Computed values

Ni7AgB4 [Amm2, orthorhombic], large pair separation
functional: HSE
remark: doubtful: it includes the strain energy of another functional's geometry
binding energy Eb of the defect pair (negative for attraction): -0.311 eV

In7GeN6As2 [Pmm2, orthorhombic], large pair separation
functional: GGA-PBEsol
remark: doubtful
binding energy Eb of the defect pair (negative for attraction): 0.104 eV

In2B25P27 [R3m], far pair
functional: r²SCAN
binding energy Eb of the defect pair (negative for attraction): -0.999 eV

Hf2Pd2Te7Cl [P-3m1, trigonal], middle pair
functional: r²SCAN+rVV10
remark: doubtful
binding energy Eb of the defect pair (negative for attraction): 1.066 eV

Cd9Al2Zn13O24 [P3, trigonal], large pair separation
functional: r²SCAN
remark: doubtful: the reference from which the result counts may be unsound
binding energy Eb of the defect pair (negative for attraction): 1.151 eV

Sn2Pb19S15Se6 [P1], close pair
functional: optB86b-vdW
remark: doubtful: it includes the strain energy of another functional's geometry
binding energy Eb of the defect pair (negative for attraction): -0.034 eV

Ir4SnP11 [P1, triclinic], middle pair
functional: HSE
remark: doubtful: it includes the strain energy of another functional's geometry
binding energy Eb of the defect pair (negative for attraction): -0.351 eV

TaMo11Ir4 [Immm], close pair
functional: optPBE-vdW
remark: doubtful: it includes the strain energy of another functional's geometry
binding energy Eb of the defect pair (negative for attraction): 0.165 eV

Pd6Bi5AsSb2 [P1], far pair
functional: GGA-PBEsol
remark: doubtful: the cells may differ in a second way, such as a distortion that only some of them made, so their differences needn't come from the stated change
binding energy Eb of the defect pair (negative for attraction): -0.178 eV

Li4Mn2Br7Cl [Imm2, orthorhombic], middle pair
functional: mBEEF
remark: doubtful: it includes the strain energy of another functional's geometry
binding energy Eb of the defect pair (negative for attraction): -0.015 eV

Ta4SbS7 [C2/m, monoclinic], closely spaced impurity pair
functional: MACE-MPA-0 (machine-learned potential)
remark: doubtful: it includes the strain energy of another functional's geometry
binding energy Eb of the defect pair (negative for attraction): 1.018 eV

GaAl3B4CN7 [P1, triclinic], closely spaced impurity pair
functional: GGA-PBEsol
remark: doubtful: the cells may differ in a second way, such as a distortion that only some of them made, so their differences needn't come from the stated change
binding energy Eb of the defect pair (negative for attraction): -2.643 eV

Pd13Pt2Au18 [P1], middle pair
functional: r²SCAN
remark: doubtful: it includes the strain energy of another functional's geometry
binding energy Eb of the defect pair (negative for attraction): 0.183 eV

CuMo7N8 [Aem2, orthorhombic], middle pair
functional: vdW-DF3-opt1
remark: doubtful: it includes the strain energy of another functional's geometry
binding energy Eb of the defect pair (negative for attraction): -0.009 eV

Cs6Li9S2Br13 [Cm], close pair
functional: SevenNet-l3i5 (machine-learned potential)
binding energy Eb of the defect pair (negative for attraction): -1.327 eV

Cr9Li2Si16 [P1, triclinic], large pair separation
functional: SevenNet-l3i5+D3(BJ) (machine-learned potential)
binding energy Eb of the defect pair (negative for attraction): 0.271 eV